First-principles data

r²SCAN predicts that the (10-10) intermetallic Zr3PtCu2Al3 surface in P-62m (22.7 Å thick film) has a work function Φ of 3.26 eV. HSE06 gives a thin (001)-oriented layer of magnesium zirconium antimonide (MgZrSb) (around 7 Å in thickness, indices relative to the ordered structure's axes, outermost Mg exchanged for Y) a work function Φ of 2.56 eV. r²SCAN gives the (001) intermetallic Cu2In surface in Cmcm (4.3 Å thick film) a work function Φ of 4.48 eV. LDA gives the (11-20) intermetallic IrCu3Al6 surface in P3m1 (4.1 Å thick film) a work function Φ of 4.59 eV. PBEsol gives the (010) intermetallic TaPd2 surface in Immm (5.8 Å thick film) a work function Φ of 4.54 eV. PBEsol gives the (10-10) surface of TiCoGe in P63mc (3.4 Å film) a work function Φ of 4.74 eV. v2-sregTM gives the (110) intermetallic ZrPd2Ag surface in P4/mmm (7.3 Å thick film) (remark: doubtful) a work function Φ of 4.41 eV. r²SCAN gives the (100) intermetallic TaNi2Al5 surface in I4/mmm (7.9 Å thick film) a work function Φ of 4.45 eV. r2SCAN+rVV10 predicts that the (110) intermetallic RuRh2NiAl4 surface in P4mm (6.3 Å thick film) has a work function Φ of 4.88 eV. PBEsol predicts that a (100) film of Sc5SbSe5 (about 12 Å thick (on the ordered crystal's own axes), with Al for the outermost Sc) has a work function Φ of 5.34 eV. r²SCAN predicts that a (010) slab of titanium iron nitride (Ti5FeN6) in C2/m (4.5 Å thick film) (remark: not the ground state) has a work function Φ of 3.36 eV. PBEsol gives the (100) AsCeORu surface in P4/nmm (8.1 Å thick film) a work function Φ of 3.79 eV. r2SCAN+SOC gives the (100) C2Hf2N3Nb3 surface in C2/m (18.4 Å thick film) a work function Φ of 4.60 eV. PBEsol predicts that the (010) surface of W2Mo2Co in Cm (6.3 Å film) has a work function Φ of 4.08 eV. WC gives the (11-20) surface of Ti3VC2P2 in P3m1 (6.2 Å film) a work function Φ of 4.05 eV. HSEsol gives the (001) intermetallic PdAu4Ag4 surface in I4/mmm (6.0 Å thick film) (remark: doubtful) a work function Φ of 4.66 eV.